DFT results

K2BaS2 in I4/mmm, No. 139 by PBEsol → electron band mass 0.56 m_0
Ca4As2BrI in R-3m, No. 166 by r2SCAN → electron band mass 0.46 m_0
K2SrSiO4 in I-42m, No. 121 by PBEsol → electron band mass 0.46 m_0
Ba2CaSbBr2Cl in P4/mmm, No. 123 by MS1 → electron band mass 0.46 m_0
Na2HgTe2 in I4/mmm, No. 139 by N12 → electron band mass 0.24 m_0
Rb3CO3F in P6_3/m, No. 176 by r2SCAN → electron band mass 0.56 m_0
Sr6ZrO8 in Fm-3m, No. 225 by vdW-DF3-opt2 → electron band mass 0.49 m_0
Bi2S2Se in Immm by PBEsol (remark: doubtful) → electron band mass 0.16 m_0
Mg6S5Se in P-3m1, No. 164 by r2SCAN+SOC → electron band mass 0.34 m_0
Sn6SSeTe4 in P3m1, No. 156 by rVV10 (remark: doubtful: the gap is so narrow that the bands may be inverted) → electron band mass 0.18 m_0
Li2MgGeSe4 in I-4, No. 82 by r2SCAN → electron band mass 0.69 m_0
YIn4GaN6 in C2/m by r2SCAN → electron band mass 0.10 m_0
CsRbLi4P2 in Pmm2, No. 25 by MVS → electron band mass 0.35 m_0
SrCd4Se2S3 in Immm, No. 71 by r2SCAN → electron band mass 0.36 m_0
Mg6ZnO7 in Immm, No. 71 by PBEsol → electron band mass 0.35 m_0
Na2HgSiSe4 in I-42m, No. 121 by HSE06 → electron band mass 0.19 m_0